{"compound": "gaseous Ti(iPr)Cl3⁻", "system": "doublet, anion of: trichloro(isopropyl)titanium", "method": "ωB97X-D3(BJ)", "largest chlorine–titanium–chlorine bond angle [deg]": 116}